At the r2SCAN level, Ge3Ru8Ti5(100) [Pm-3m, no. 221] shows a work function of 3.61 eV.
According to B3LYP, CaMnO5Si [C2/c, no. 15] has a theoretical minimum direct band gap of 3.64 eV, a mass per unit volume of 3.80 g/cc and a decomposition energy ΔEd (compound minus competing phases) of 32 meV atom⁻¹.
At the HSE06+D3 level, AuF12P2Sb [Cmce, no. 64] shows a magnetic moment of 0.00 μ_B/atom.
At the r2SCAN level, P2Se4Si2Zn3(001) [I-42d, no. 122] shows a specific surface energy of 0.48 J/m².
At the r²SCAN+rVV10 level, the (012) surface of GeSi [Pnma] shows a specific surface energy of 1.38 J/m².
At the HSE06 level, BaHf3O24V8 [P-1, no. 2] shows a theoretical VBM–CBM gap of 2.33 eV.
According to the study of adsorption in HSE06 (starting from r²SCAN's structures), HfPd6Y(0001) [R-3m, no. 166] has an E_ads(O) from HSE06 of 0.71 eV.
According to r2SCAN, ThB2O5 [P21/c] has a shear modulus of 93 GPa and an E of 241 GPa.
According to r2SCAN, RbZr2S3 [P-3m1] has a mass per unit volume of 4.60 g/cc, a decomposition energy ΔEd (compound minus competing phases) of 66 meV atom⁻¹, a cohesive energy per atom of 5.23 eV/atom and a DOS at the Fermi level of 0.25 per eV per atom.
At the r²SCAN+rVV10 level, the (301) surface of Ir2TeS3 [Pnma] shows a work function of 5.30 eV.
According to r2SCAN, Cu3Cd2Zn2Al3Te8Se2 [C2] has an enthalpy of formation of -0.52 eV/atom.
At the HSE06 level, Ba5O28Ru8 [C2/m, no. 12] shows a theoretical VBM–CBM gap of 1.93 eV.
At the r2SCAN level, Ba2P3W [C2/m, no. 12] shows an enthalpy of formation of -0.93 eV/atom.
At the r2SCAN level, HfN3Ti2 [Pnma, no. 62] shows an enthalpy of formation of -1.90 eV/atom.
According to DD-RSH-CAM with spin-orbit coupling, SrAl2ThO6 [P4/nbm] has a theoretical smallest vertical gap relative to the band gap Eg, both from DD-RSH-CAM of 0.00 eV.
At the r2SCAN level, spinel mercury indium sulfide shows a mass per unit volume of 5.67 g/cc, a decomposition energy ΔEd (compound minus competing phases) of -27 meV atom⁻¹ and a cohesive energy per atom of 3.07 eV/atom. In the lab, it shows a density of 5.79 g/cm³ (spinel, directly measured density).